Calculated properties

HCHO* → CH₂* + O* step on ruthenium(0001) carrying 3.1 preadsorbed N,N'-dimethylacetamidinate (Me-amd) ligands per nm², 1.59 nm² cell, Me-amd: N,N'-dimethylacetamidinate
functional: harmonic transition-state theory on rev-vdW-DF2
remark: this method missed its lab check on clean surfaces' barriers
log10 of the forward rate constant in s⁻¹ at 200 °C: 3.7
log10 of the forward rate constant in s⁻¹ at 300 °C: 5.3
log10 of the forward rate constant in s⁻¹ at 400 °C: 6.5
log10 k_b (s⁻¹ per site, unit coverages) at 300 °C: -4.7

elementary step CH₃CH₂OH(ad) → CH₃CH₂O(ad) + H(ad) on acac-modified Rh(111) (ligand density 1.9 nm⁻²), 1.57 nm² cell, acac: acetylacetonate
functional: harmonic transition-state theory on r2SCAN+rVV10//rev-vdW-DF2
remark: the same calculation in rev-vdW-DF2 missed its lab check on clean surfaces' barriers; the barrier may be too high, as the path starts above the reactants' lowest state; the slab's lower magnetic state isn't used
log10 of the forward rate constant in s⁻¹ at 200 °C: 4.2
log10 of the forward rate constant in s⁻¹ at 300 °C: 5.7
log10 of the forward rate constant in s⁻¹ at 400 °C: 6.8
log10 k_b (s⁻¹ per site, unit coverages) at 300 °C: 5.1